With HSEsol, we obtain for the (100) surface of Ti2Al (space group Pnma) (10.2 Å film) a work function of 3.81 eV.

With MACE-MPA-0 (machine-learned potential), we obtain for a neutral Zn-on-Bi antisite (site 2 of 3) in La4Zn3Bi8 (space group Fmm2) (30-atom cell, from the pure elements) a defect formation energy of 1.00 eV.

Calculations on Mg substituting for W in WPt2 (space group Immm) (1 in 9) with DFT (PBEsol) yield a substitution energy of -0.32 eV.

Calculations on Be_{B} in tetragonal Li2AlBS4 (space group #82) (1/8 substitution) with DFT (PBEsol) (remark: doubtful: the moment doesn't fit the electron count, so bands are partly filled on this k-mesh) yield a net spin moment of the cell of 0.717 μB and a largest spin moment on one atom of 0.044 μB.

With r2SCAN meta-GGA, we obtain for the (001) surface of Ba3Ca4 (space group I4/mmm) (15.5 Å film) a density of states within about 0.2 eV of the Fermi level of 1.424 states/eV per atom.

With r2SCAN meta-GGA, we obtain for tetragonal RuCuZn2 (space group #123) a density of states within about 0.4 eV of the Fermi level of 0.368 states/eV per atom.

With DFT (PBEsol), we obtain for a neutral Li vacancy in NaLiBe2P2 (space group P-3m1) (54-atom cell, from the pure elements) a defect formation energy of 2.45 eV.

Calculations on Mn substituting for Mg in MgYAu2 (space group P63/mmc) (1 in 8) with mBEEF (remark: doubtful: it includes the strain energy of another functional's geometry) yield a substitution energy of 0.74 eV.

With r2SCAN meta-GGA, we obtain for monoclinic In3Al2P4Sb (space group #8) a calculated widest gap near the Fermi level of 0.798 eV and a calculated gap between filled and empty levels of 0.798 eV.

With r2SCAN meta-GGA, we obtain for orthorhombic Zr5TiNbBi (space group #38) a bulk modulus of 100 GPa.

Calculations on the tetragonal Ir5Pt(101) surface (space group #123) (d_slab = 10.6 Å) with DFT (PBEsol) yield a work function of 5.20 eV.

Calculations on a (10-10)-oriented film of Hf2Si (ca. 12 Å thick, outermost hafnium exchanged for titanium) with r2SCAN meta-GGA (remark: doubtful) yield a work function of 3.83 eV.

Calculations on Te_{Po} in tetragonal HgAl2Po4 (space group #82) (1/20 substitution) with r2SCAN meta-GGA yield a lattice constant a of 6.397 Å, a lattice constant c of 12.23 Å, a mean distance from the doped site to its 3 nearest neighbours of 2.731 Å and a change in volume per atom of -0.358 %.

With GAM, we obtain for Re substituting for Ir in Mo3Ir (space group Pm-3n) (1 in 8) (remark: doubtful: it includes the strain energy of another functional's geometry) a substitution energy of 0.18 eV.

With HISS, we obtain for a neutral Te vacancy (site 3 of 3) in Pb6SnSe4Te3 (space group Cm) (42-atom cell) a calculated widest gap near the Fermi level of 0.383 eV and a calculated gap between filled and empty levels of 0.383 eV.

With r2SCAN meta-GGA, we obtain for the tetragonal AuTlS2(100) surface (space group #127) (d_slab = 11.1 Å) an electron affinity of 5.04 eV.